PBEsol at r2SCAN's lattice run on beta-Si3N4 (space group P63/m), Mg on Si's site next to Si on N's site, charge 0, Cs symmetry, local vibrational mode: the only one, mostly of atoms other than the defect's Si, in a phonon gap (remark: its lab check passed, but had no case like this) finished: harm. freq. = 786 1/cm
LAK run on H on O's site in a stack of monoclinic ZrO2(010) between TiN(001) electrodes, 1.8 Å from the electrode's outer plane at interface 1, at a site bonded to 1 Ti + 2 Zr, 9.2×10¹³ per cm² (remark: one site in one model; the oxide holds a little charge at the Fermi level; only its sign was checked against measurements) finished: electron Schottky barrier shift (positive if the effective work function rises) = -0.05 eV
DD-PBE0 run on a-In-Ga-Zn-O (In:Ga:Zn = 2:1:1) containing an H_i defect, site-averaged (remark: a learned potential made the glass; leaves out levels buried in the valence band, so may be too shallow) finished: Kohn-Sham eigenvalue of the occupied H state minus E_CBM (q = -1) = -2.70 eV
RPBE + dilute-defect thermodynamics run on CaSi2 (space group R-3m), Si vacancy, the 6c Si site whose nearest neighbor is Si at 2.38 Å (remark: not checked against measurements) finished: effective defect formation energy in the stoichiometric compound at low temperature = 0.75 eV
hybrid DFT (HSE06) run on monoclinic HfO2 (space group P21/c), Ag on Hf's site, net spin 1 μB at charge -2 and 0 μB at charge -3 (remark: such energies were too low in their lab check) finished: vertical emission energy for radiative capture of an electron by the defect in charge state -2 = 1.47 eV, vertical optical transition energy for electron ionization at q = -3 = 3.85 eV
PBE0-D3(BJ)//ωB97X-D3(BJ) run on gas-phase dissociative electron attachment e⁻ + ZrCl3(OSiMe3) → ZrCl3⁻ + OSiMe3 (remark: not checked against measurements; a ground state's spin is unsure) finished: thermochemical onset at 0 K = 4.37 eV
RPBE on r2SCAN+rVV10 geometries run on one Ir atom on free-standing monolayer 1H-MoSe2 with one Se vacancy in the upper face (remark: the same calculation in r2SCAN+rVV10 missed its lab check) finished: depth of the deepest binding site below the free-atom energy (positive if bound) = 4.68 eV, saddle-point energy for permeation relative to the free atom = -1.69 eV, most favourable site energy, adatom on the perfect sheet taken as zero = -2.49 eV, transition-state energy for passing through the sheet, relative to an adatom on the pristine sheet = 0.50 eV
r2SCAN+rVV10 run on (0001)-oriented α-Al2O3 with its surface hydroxylated to 15.3 bridging OH per nm², C atom (in C4H12NSi; bonded to 3 H and C; one of 2 alike) of the adsorbed product of the step O-H* + SiH2(NEt2)2 → O-SiH2(NEt2)* + HNEt2, coverage = 0.73/nm2 (remark: the product may have lower forms) finished: r(C-H) = 1.09 Å, bond distance R(C–C) = 1.52 Å, height h above the top non-H atom of the adsorbate-free slab = 3.2 Å
ωB97M(2)//PBE0-D3(BJ) run on gas-phase reaction V(NiPr2)4 → VH(NiPr2)3 + iPrN=CMe2 (remark: not checked against measurements) finished: one-step enthalpy of the transition state relative to the reactants at 298 K = 198.6 kJ/mol
DD-PBE0 on HSE06 geometries run on monoclinic ZrO2 (space group No. 14), point defect Ti_{Zr}, charge -2, spin 1, about C1 symmetry, nucleus: Ti with 7 O at 2.15 to 2.35 Å, part of the defect and with the most spin (remark: transition-metal guests' couplings missed their lab check; the orbital term is left out, and may be large) finished: dipolar hyperfine constant T for ⁴⁷Ti (A∥ = a_iso + 2T) = -2.98 MHz
RPBE + a wind-force scattering model run on Ag (space group No. 225), exchange of a solute Ru atom with a neighboring Ag vacancy, jump distance 2.9 Å, fractional displacement (0, 0.5, 0.5) (remark: the same calculation in r2SCAN missed its lab check; the functionals differ widely; not relaxed in its magnetic state) finished: electron-wind parameter K = ρZ_wind for I ∥ jump vector, counted negative when the wind drives the atom along the electron flow = -696 micro-ohm cm
LAK run on cubic SnP, geometry optimized at the r²SCAN level finished: areal ballistic conductance for transport normal to the (001) plane = 0.710 ×10¹⁵ S/m², areal ballistic conductance for transport normal to the (110) plane = 0.812 ×10¹⁵ S/m², areal ballistic conductance for transport normal to the (111) plane = 0.855 ×10¹⁵ S/m²
r2SCAN+rVV10 run on pristine Ru(0001), Cl atom (in ClSi; bonded to Si) of reacted Si2Cl6 (split into ClSi (on Ru), 3 × Cl (on Ru) and Cl2Si (on Ru)), coverage = 0.99/nm2 (remark: other products may be lower) finished: r(Cl-Si) = 2.04 Å, height h above the top non-H atom of the adsorbate-free slab = 3.8 Å
optB88-vdW//rev-vdW-DF2 run on reaction Rh(cyclo[CH2CHCHCHCHCH])(MeCp)* → Rh(MeCp)* + cyclo[CH2CHCHCHCHCH]* on Rh(211) (remark: the same calculation in rev-vdW-DF2 missed its lab check; a bond is so stretched that an adsorbate may be little more than its pieces) finished: E_a from the adsorbed reactant = 0.33 eV
a collision-limit estimate on ωB97M(2)//PBE0-D3(BJ) run on gas-phase reaction HfH → Hf + H (remark: not checked against measurements; spin-orbit coupling is treated only roughly) finished: log₁₀ of the upper-bound high-pressure-limit rate coefficient in s⁻¹ at 200 °C = -11.7, log₁₀ of the upper-bound high-pressure-limit rate coefficient in s⁻¹ at 300 °C = -7.1, log₁₀ of the upper-bound high-pressure-limit rate coefficient in s⁻¹ at 400 °C = -3.8
DFT (LDA) run on perovskite SrTiO3 with 4 La for Sr and 4 Al for Ti in 8 formula units, one quasi-random cell, stress-free, space group Cc, pseudocubic axes a ≤ b ≤ c (remark: the same calculation in r2SCAN+rVV10 missed its lab check; omits the quantum motion that keeps real SrTiO3 non-polar) finished: soft-mode frequency along the a axis = 182 1/cm, soft TO mode frequency for E ∥ b = 152 1/cm, soft-mode frequency (E ∥ c) = 152 1/cm, fraction of the a-axis ionic permittivity due to the soft mode = 0.25, relative weight of the soft mode in the phonon part of the permittivity (E ∥ b) = 0.20, soft-mode fraction of the ionic dielectric constant along c = 0.20
r2SCAN + harmonic transition-state theory run on •C≡Si_3 centre near the polar-face 4H-SiC/SiO2 interface, 0.8 Å into the 4H-SiC from interface 2, the C face, (000-1), of 4H-SiC against SiO2, total charge 0, reaction: C• + H2O → C-OH + H (remark: one path at one site in one model; the released atom ends up bonded, not free; an end point may not be fully relaxed; only H's modes are counted; no tunnelling; not checked against measurements) finished: reverse H/D kinetic isotope effect at 125 °C = 4.3, reverse H/D kinetic isotope effect at 400 °C = 2.3
rev-vdW-DF2 run on adsorbed layer of N(CH3)2 on Al-terminated Al3Ta(110), simulation cell of 1.4 nm² in the surface plane (remark: not checked against measurements; the surface itself rearranges; at best metastable in rev-vdW-DF2; a forced packing, past saturation; may be far too high, as forms that rebuild the surface were set aside) finished: mean formation energy per adsorbate at 7.2 per nm², referenced to CH4(g), NH3(g) and H2(g) = 2.08 eV
DFT (PBEsol) run on Cu (space group No. 225), substitutional Hf on the Cu site at the 1/2⟨110⟩ edge dislocation, b = 1/2⟨110⟩, ξ ∥ ⟨112⟩, (111) glide plane, defect repeated periodically every 8.7 Å along the line (remark: the same calculation in r2SCAN missed its lab check) finished: defect–dislocation binding energy, positive for attraction = 0.53 eV
LAK on r2SCAN geometries run on amorphous In-Ga-Zn-O (In:Ga:Zn = 1:1:2), Ga atom (with a share of the trapped electrons; neighbours O at 1.86, 1.92 and 1.95 Å; nearest metal Zn at 2.41 Å; 3.28 Å from the defect) at interstitial H (charge -1; as a hydroxyl; nearest metals Zn at 2.3 Å, Zn at 2.3 Å, Ga at 2.5 Å, Ga at 2.8 Å and In at 3.0 Å) (remark: such values missed their lab check; a learned potential made the glass; metals trap two of the electrons, and in HSE06 such forms are almost never as stable as charge +1) finished: ⁷¹Ga quadrupolar coupling constant C_Q = -23.5 MHz, quadrupolar asymmetry = 0.37
DFT (r2SCAN) run on tetragonal P42/nmc phase of ZrO2 with Si on 6.25% of the cation sublattice and charge-uncompensated vacancies on 1.56% of the O sublattice, no applied stress, one SQS realization with cell contents Zr30Si2O63 (remark: the same calculation in r2SCAN+rVV10 missed its lab check; the tetragonal cell is distorted, and is tetragonal only on average) finished: one third of the trace of the static dielectric tensor at fixed strain = 45.3, lowest principal clamped static permittivity ε^S = 21.5, second-largest principal static permittivity at constant strain = 46.5, greatest principal value of the static relative permittivity tensor at zero strain change = 67.9
scalar-relativistic CCSD(T) run on N + Kr system (two neutral atoms in free space), lowest state identified, atoms colliding head-on, vs. initial relative kinetic energy (remark: not checked against measurements) finished: distance of closest approach at 1000 eV = 0.4042 Å, distance of closest approach at 3000 eV = 0.2563 Å
hybrid DFT (HSE06) run on wurtzite AlN, Na hopping between interstitial positions, path: the lowest for long-range travel within one plane, charge +1 (remark: depends on the cell's size; not checked against measurements) finished: activation barrier for hopping = 1.42 eV, volume of migration, defined as +∂E_m/∂p = 4.2 Å3, dE_m/dε for in-plane biaxial strain, (001) plane (ε > 0 in tension) = 106 meV/%, minimum strain derivative of the migration barrier over orientations, uniaxial stress along [100] (tensile strain positive) = 37 meV/%, upper limit over orientations of the slope of hopping barrier versus tensile strain, uniaxial loading along [100] = 39 meV/%
B2GP-PLYP-D3(BJ)//ωB97X-D3(BJ) run on gas-phase dissociative ionization e⁻ + SnCl3(OSiMe3) → SnCl2(OSiMe3) + Cl⁺ + 2 e⁻ (remark: not checked against measurements) finished: thermochemical onset at 0 K = 16.46 eV
HSE06-D3(BJ)//r2SCAN+rVV10 with a ωB97M-V cluster correction run on hydrogen-terminated germanium (110) with one Ge-H bond per top-layer atom, etch step (*Ge)(*GeH)2GeH + HBr(g) → (*Ge)(*GeH)2GeBr + H2(g) (HBr replacing H), periodic slab with a lateral area of 1.36 nm² (remark: not checked against measurements) finished: adsorption energy E_ads before reaction (negative = exothermic) = -0.15 eV, reaction energy from separated reactants to separated products = -0.88 eV, final-state energy relative to the separated reactants (products still adsorbed) = -0.30 eV
RPBE run on H2O2 on unpassivated, bare Co(0001), coverage 1.19 per nm², reacted: split into 2 × OH (on Co), 1 O-O bond opened (remark: the same calculation in r2SCAN+rVV10 missed its lab check; other products may be lower) finished: reactive adsorption energy E_ads vs. gas-phase adsorbate (more negative = stronger binding) = -3.57 eV
a collision-limit estimate on CCSD(T)//PBE0-D3(BJ) run on the gas-phase reaction ZnCl(Me-amd) → ZnCl + Me-amd, Me-amd: N,N'-dimethylacetamidinato (remark: not checked against measurements; the program warned about an electronic state) finished: log₁₀ of the upper-bound high-pressure-limit rate coefficient in s⁻¹ at 200 °C = -26.1, log₁₀ of the upper-bound high-pressure-limit rate coefficient in s⁻¹ at 300 °C = -18.3, log₁₀ of the upper-bound high-pressure-limit rate coefficient in s⁻¹ at 400 °C = -12.8
RPBE//rev-vdW-DF2 run on SiFCH3* → CH3* + SiF* on Si-terminated PtSi(011) (b < a < c) (remark: not checked against measurements) finished: Δ_rE for separately adsorbed species = -0.30 eV
RPBE//r2SCAN+rVV10 run on dimerized Si(100)-(2×1), θ(H) = 1 ML, one H on every dimer atom, reaction Si-H* + HfCp(NMe2)3 → Si-NMe2* + HfH(C5H5)(NMe2)2 (ligand's swap with surface hydrogen), 1.18 nm² slab cell (remark: not checked against measurements; a lower path may exist) finished: energy barrier measured from the adsorbed state = 1.91 eV, transition-state energy relative to the separated reactants = 2.44 eV, energy barrier of the reverse surface reaction, from adsorbed products = 1.21 eV, overall reaction barrier, maximum energy rise from any state to a subsequent state, including product desorption = 2.44 eV
hybrid DFT (HSE06) run on molecular O2 at an interstitial site in a-In-Zn-O (In:Zn atomic ratio 5:1), adjacent to a void, where the charge 0 state is a triplet O2 molecule with no metal bound to either O, Fermi energy at the conduction band edge, relative to gaseous O2 (remark: a learned potential made the glass; not checked against measurements, and a related check on crystals missed; without dispersion; one site in one model; includes a lasting rearrangement of the glass) finished: formation energy at charge -1 = 0.78 eV
DFT (r2SCAN) run on Li_i in amorphous Zr2Al2O7, q = 0, mean over supercells (remark: a learned potential made the glass; charge or spin leaves the guest in some cells) finished: Bader charge on the lithium (Li) atom before migration = 0.90 e, total magnetisation at the starting point of the migration path = 1 μ_B, d_NN(Li) in the initial state of migration = 1.92 Å, strain energy of the glass in the initial state of migration = 1.91 eV
r2SCAN+rVV10 run on O2 on unpassivated, bare W(110), molecularly adsorbed at 0.88 per nm² (remark: at best metastable, as a reacted form is lower in r2SCAN+rVV10) finished: Bader net charge on the adsorbed molecule or its fragments = -0.71 e, Φ(with adsorbate) − Φ(without adsorbate) = 0.48 eV, adsorbate magnetic moment, Hirshfeld spin analysis, magnitude = 0.00 μ_B